compound	symmetry	functional	result
Sc₂TcNi	Fm3̄m	r2SCAN+rVV10	mass density 6.42 g/cm3; energy relative to competing phases 53 meV/atom; cohesive energy (E_coh) 5.30 eV atom⁻¹; total density of states (TDOS) at E_F 0.58 per eV per atom
Li₃MgGeP₃	Cm	TASK	computed E_g^dir − E_g (TASK) 0.10 eV
Bi₂HfO₄Se	P2₁/c	r2SCAN+rVV10	electron DOS mass 0.28 m₀; m*_DOS,h 3.60 m₀; minimum energy separation to the next conduction band for states near the CBM 0.22 eV; m*_e along the lightest axis 0.18 m₀; maximum directional electron effective mass 0.86 m₀; magnitude of the exchange splitting of the conduction band edge 0.00 eV
SiTe₂ (silicon ditelluride)	P6₃/mmc	vdW-DF3-opt2	mean atomic volume 26.2 A^3/atom